First-principles data

| compound | symmetry | case | theory | remark | result |
|---|---|---|---|---|---|
| amorphous In-Ga-Zn oxide (In:Ga:Zn = 4:1:1) | - | Zn atom (neighbours O at 1.90, 1.97 and 2.01 Å; H at 1.65 Å; nearest metal Ga at 2.89 Å; 1.65 Å from the defect) at interstitial H (charge -1; as H on metal; nearest metals Zn at 1.7 Å, Ga at 1.7 Å, Zn at 2.3 Å, Zn at 2.7 Å and Ga at 3.1 Å) | LAK ΔSCF on r2SCAN geometries | not checked against measurements; a learned potential made the glass; usually not the lowest form at this charge; without the cell's charged background, about 0.2 eV higher per unit of positive charge | core-level Zn 2p binding-energy shift (relative to its element's mean in the defect-free film) 0.09 eV |
| the gas-phase dissociative electron attachment e⁻ + SnMe2Br → SnMeBr + CH3⁻ | - | - | CCSD(T)//ωB97X-D3(BJ) | not checked against measurements | thermochemical threshold energy at 0 K 1.28 eV |
| amorphous SiO2 with 4.1×10¹⁴ OH/cm² | - | inhibitor layer of trimethoxy(propyl)silane (bound by Si(nPr)(OMe)3 + H* → SiC5H13O2* + CH4O), in-plane cell area 1.45 nm² | optB88-vdW//r2SCAN+rVV10 | r2SCAN+rVV10 missed its lab check on layers' densities and losses; one patch of a glass that a learned potential made; the slab has a lower form; this layer may not form | reaction energy per added molecule (from 0 to 0.7 per nm²) -1.12 eV; reaction energy per added molecule (from 0.7 to 1.4 per nm²) -0.97 eV; reaction energy per added molecule (from 1.4 to 2.1 per nm²) -0.70 eV; reaction energy per added molecule (from 2.1 to 2.8 per nm²) -0.71 eV; reaction energy per added molecule (from 2.8 to 3.4 per nm²) 1.08 eV |
| a-InGaZnO4 obtained at a quenching rate of 270 K ps⁻¹ | - | O atom (neighbours Ga at 1.83 Å (which has 4 O), Ga at 1.86 Å (3 O), Zn at 1.97 Å (4 O); 3.02 Å from the defect) at an O vacancy (charge 0; the missing O was bonded to 1 In, 1 Ga and 1 Zn; nearest metals Zn at 1.3 Å, Ga at 2.0 Å, In at 2.4 Å, Ga at 3.2 Å and Ga at 3.5 Å), 1 eV broadening applied, energy calibrant: measured ZnO peak | r2SCAN with a full core hole | not checked against measurements; a learned potential made the glass | peak cross-section of the O K-edge absorption (1st of 2 peaks) 0.96 Mb; peak cross-section of the O K-edge absorption (2nd of 2 peaks) 1.13 Mb |
| interstitial O impurity in the subsurface of Ru(10-15) (stepped) | - | most stable subsurface site at depths of 2.15 to 4.3 Å, 1.0 O per nm² | RPBE on rescaled rev-vdW-DF2 geometries | the same calculation in rev-vdW-DF2 missed its lab check on pure metals | absorption energy (O taken from gaseous H2O minus H2, negative if exothermic) 3.64 eV; energy relative to O on the surface 4.19 eV |
| adsorbed CF4 on bare Ta(110) | - | 0.81 intact molecules per nm² | vdW-DF2 | the same calculation in r2SCAN+rVV10 missed its lab check; the program warned about an electronic state | adsorption energy (negative if bound) -0.14 eV |
| loss of one O atom from adsorbed OSiO to the Al/Ni-terminated NiAl(110) surface, leaving SiO* and O* | - | - | harmonic transition-state theory on r2SCAN+rVV10//rev-vdW-DF2 | the same calculation in rev-vdW-DF2 missed its lab check on barriers | log10 of the forward rate constant in s⁻¹ (200 °C) 2.8; log10 of the forward rate constant in s⁻¹ (300 °C) 4.6; log10 of the forward rate constant in s⁻¹ (400 °C) 5.9; log10 of the backward rate constant in s⁻¹ (300 °C, per site at unit coverages) 10.6 |
| N diffusing outward at the Pt(111) surface | - | absorbed N (up to 2.15 Å deep) to adsorbed, each in its lowest-energy site, 2.1 atoms/nm² | rev-vdW-DF2 | - | overall barrier (without zero-point energy) 0.18 eV; zero-point correction to the barrier -0.02 eV; rate prefactor (300 °C) 7.7e+12 s⁻¹ |
| amorphous Ta2O5 with 4.7 OH per nm² | - | reaction [C5H7O2]* + HfCl4 → Cl* + [C5H7O2]HfCl3* at a full inhibitor layer of acetylacetone (enol) (bound by Hacac + OH* → C5H7O2* + H2O; 3.1 per nm²), 1.27 nm² cell | ωB97M-V//r2SCAN+rVV10 | not checked against measurements; from a constrained structure, not a true saddle; one patch of a glass that a learned potential made; the slab has a lower form; the top may be a constrained point on the way into the layer | transition-state energy (relative to the separated reactants) -0.85 eV |
| Pca2_1 Hf0.5Zr0.5O2 (111) slab in vacuum (4 cation layers) | - | c-axis polarization, alternating hafnium and zirconium planes, uptake of 4 H2O per face, negative face gaining 1 H⁺ from the positive face, both per 45 Å² cell | one-shot HSE06 on r2SCAN+rVV10 orbitals and geometries | not checked against measurements; some molecules are loosely bound and turn easily; sensitive to the arrangement of H; the k-mesh can miss a band edge | ionisation energy (polarization's positive face) 6.76 eV; ionisation energy (polarization's negative face) 6.15 eV; electron affinity (polarization's positive face) 1.14 eV; electron affinity (polarization's negative face) 0.53 eV; calculated band gap (counting any surface states) 5.62 eV |
| Ru2Si | Pnma, #62 | ruthenium vacancy defect (VRu) | r2SCAN | this method missed its lab check on diffusion in compounds | effective formation energy (stoichiometric crystal at 300 °C) 1.48 eV |
| alpha-Al2O3 | - | zinc incorporated on the aluminum sublattice (ZnAl), energetically preferred configuration in each charge state | HSE06 | the supercell may bias an open shell's anisotropy; not checked against measurements | slope of the formation energy with tensile biaxial strain in the (001) plane (charge +1, Fermi level at the valence band top) -38 meV/%; slope of the formation energy with tensile strain under uniaxial stress along [100] (charge +1, Fermi level at the valence band top) -13 meV/% |
| BCl3/(2×2)-O/Ir(111) with a quarter monolayer of fcc-site O | - | 0.98 intact molecules per nm² | r2SCAN+rVV10 | partly dissociated, with a bond stretched by over 18%; a bond of the surface opens | deformation energy of the surface 2.09 eV; deformation energy of the adsorbate 3.25 eV; interaction energy of the deformed adsorbate and surface -7.54 eV; nonlocal dispersion term of the adsorption energy -0.52 eV; zero-point energy change on adsorption 0.02 eV; highest harmonic wavenumber of the adsorbate 1265 cm-1 |
| pair of neutral Ta and W atoms in vacuum | - | μ < 0 if W is δ−, lowest-energy electronic solution found | scalar-relativistic r2SCAN | - | dipole moment (0.45 Å apart) 0.11 D; dipole moment (0.5 Å apart) -0.26 D; dipole moment (0.6 Å apart) -1.09 D; dipole moment (0.7 Å apart) -4.58 D; dipole moment (0.8 Å apart) -1.15 D; dipole moment (0.9 Å apart) -0.90 D |
| IrAl | Pm-3m, #221 | randomly distributed H interstitials, concentration of 2.8 per 100 host sites | r2SCAN on PBEsol geometries | - | rough share of the projected density of states at the Fermi level (on Ir) 98 %; rough share of the projected density of states at the Fermi level (on Al) 2 %; rough share of the projected density of states at the Fermi level (on H) 0.0 % |
| aqueous-phase reaction of H3PO4 with Si(OH)3(OSiF3) to form SiF3(OP(O)(OH)2) and Si(OH)4 | - | un-ionized molecules at 1 M in pure water, without explicit solvation | DLPNO-CCSD(T)/CBS//B3LYP-D4 plus ωB97M-V/SMD solvation | checked against only a few measurements | Gibbs energy of reaction at 25 °C 24.0 kJ/mol |